DFT results

Task: estimate the r²SCAN result for Hf$_\text{Sc}$ in NiScZn$_{4}$ [No. 51] (1/4 substitution).
Answer: substitutional energy 0.47 eV

Q: What does r2SCAN+rVV10 give for O$_\text{N}$ (site 2 of 3) in CN$_{5}$Nb$_{6}$ [No. 187] (1/20 substitution)?
A: The substitutional energy is -1.53 eV.

Task: estimate the r²SCAN result for Au$_\text{Rh}$ in Rh$_{3}$Ti [No. 194] (1/18 substitution).
Answer: substitutional energy 0.44 eV

Q: What does rev-vdW-DF2 give for S substituting for Te (site 3 of 3) in Ag2SnTe3 [Cc] (1 in 18) (remark: doubtful: it includes the strain energy of another functional's geometry)?
A: The substitutional energy is -0.35 eV.

Q: What does PET-OMat-S (machine-learned potential) give for Si$_\text{As}$ in As$_{3}$Te$_{4}$Y$_{8}$Zn [No. 166] (1/6 substitution)?
A: The substitutional energy is 1.45 eV.

Task: estimate the HSE06 result for Pd$_\text{Ni}$ in Co$_{2}$NiRb$_{2}$S$_{4}$ [No. 69] (1/4 substitution).
Answer: substitutional energy 0.22 eV

Q: What does HSE06 give for Al$_\text{Si}$ in GeLa$_{2}$Ru$_{2}$Si [No. 99] (1/4 substitution) (remark: doubtful: it includes the strain energy of another functional's geometry)?
A: The substitutional energy is 0.95 eV.

Task: estimate the HSE06 result for S$_\text{Se}$ (site 2 of 2) in Ge$_{3}$Se$_{2}$Te [No. 156] (1/8 substitution) (remark: doubtful: it includes the strain energy of another functional's geometry).
Answer: substitutional energy 0.11 eV